monoclinic HfZr2Se5Te (#8), ultrathin sheet, 1 layer | DFT-PBE | work function: 5.07 eV
Hf2Au, (110)-oriented slab, about 9 Å thick, with Zn for the outermost Au | DFT-PBEsol | work function: 4.07 eV
B2 WMo (Pm-3m), (110) surface, 17.8 Å film | DFT (LDA) | work function: 5.10 eV
orthorhombic TiPtSi2 (100) (#31), 4.0 Å film | DFT (LDA) | work function: 4.84 eV
orthorhombic WMo2Si6 (001) (#21), 13.2 Å film | DFT-PBE | work function: 4.21 eV
LiCd, (111)-oriented slab, about 8 Å thick, with Zn for the outermost Cd | DFT-PBE | work function: 2.67 eV
monoclinic ordered Sn0.5Ge0.5Se2 (#10), ultrathin sheet, 2 layers | DFT (LDA) | work function: 5.92 eV
AlNbTe4, ultrathin sheet | DFT-r2SCAN | work function: 5.00 eV
trigonal Te (P3121), (10-11) surface, 11.6 Å film | revTPSS | work function: 5.21 eV; vs experimental value: Te (P3121): work function 4.7 eV (polycrystal, preferred literature value)
monoclinic TiGeSi (100) (#15), 6.4 Å film | DFT-r2SCAN | work function: 4.31 eV
Ta2VC3 (Immm), (001) surface, 18.6 Å film | DFT-r2SCAN | work function: 3.92 eV
tetragonal RhPtAl2 (110) (#123), 8.8 Å film | DFT-r2SCAN | work function: 4.84 eV
monoclinic RuNi3N (010) (#12), 11.8 Å film | r²SCAN+rVV10 | work function: 4.98 eV
C38-type MnAlGe (001), 5.8 Å film | DFT-r2SCAN (remark: doubtful) | work function: 4.57 eV
Fe3Pt, (111)-oriented slab, about 11 Å thick, with Mn for the outermost Fe | DFT-PBEsol | work function: 4.81 eV
Bi2Sb2Se3Te3, Cl substituting for Te (site 2 of 3) in a sheet, 1 in 6 | DFT-PBEsol (remark: doubtful) | work function: 4.61 eV
orthorhombic TaW (100) (#65), 8.1 Å film | DFT-PBE | work function: 3.97 eV
tetragonal CaCo2As2 (101) (#139), 7.5 Å film | DFT-PBE | work function: 4.43 eV
monoclinic ordered Zr0.5Ti0.5Si0.5Ge0.5 (010) (#11), 5.6 Å film | DFT-PBE | work function: 3.95 eV
Ta3MoCo2 (Fmm2), (110) surface, 8.5 Å film | DFT-PBEsol | work function: 4.44 eV
TiNbGe4 (F222), (110) surface, 6.6 Å film | DFT-PBE | work function: 4.34 eV
TiPtSi (Pnma), (010) surface, 5.7 Å film | HSEsol | work function: 4.60 eV
Co, (110)-oriented slab, about 9 Å thick, with Ni for the outermost Co | DFT-PBEsol | work function: 4.65 eV
orthorhombic HfTa2Si6 (001) (#21), 6.6 Å film | DFT (LDA) | work function: 4.35 eV
ordered GeS0.5Se0.5, aluminum dopant on a germanium site (next to 2 S and 1 Se) in a sheet, 25% Al | HSE03 (remark: doubtful: the step to a band edge, which was taken from another method's bands, may not hold here) | work function: 3.72 eV
Ce2O3, (0001) film, about 12 Å thick, with Se for the outermost O | DFT-r2SCAN | work function: 5.69 eV
TiSnS2Se2 (P2/m), sheet, 1 layer | RPBE | work function: 5.79 eV
Cu (Fm-3m), (110) surface, 7.6 Å film | DFT-PBE | work function: 4.45 eV; vs experimental value: work function 4.45 eV (fcc, (110) face)
tetragonal PdAuCu2Sn2 (100) (#107), 6.0 Å film | DFT-PBE | work function: 4.55 eV
monoclinic ordered W0.5Mo0.5Te2 (#6), ultrathin sheet, 1 layer | vdW-DF-cx | work function: 4.48 eV
monoclinic HfZr2N3 (010) (#12), 14.4 Å film | DFT-r2SCAN | work function: 3.08 eV
orthorhombic AuCuIn8 (010) (#21), 6.1 Å film | DFT-PBE | work function: 4.03 eV